We ran optB88-vdW on Cl substituting for Se in a sheet of Pd2Te2SeS (1 in 4) (remark: doubtful: it includes the strain energy of another functional's geometry) and found that its substitution energy is -0.5 eV.